am-SiO2 with a surface OH concentration of 4.1 per nm², C atom (bonded to 3 H and Al; one of 2 alike) of intact adsorbed AlHMe2, surface concentration Γ = 0.69 nm⁻² by PBEsol ΔSCF on r2SCAN+rVV10 geometries (remark: its lab check passed, but had no case like this; one small patch, and a learned potential made the glass; the surface is metastable, as it has a lower form; at best metastable, as a reacted form is lower) → C 1s XPS binding energy referred to the vacuum level of the surface before adsorption and calibrated to a single measured peak 288.44 eV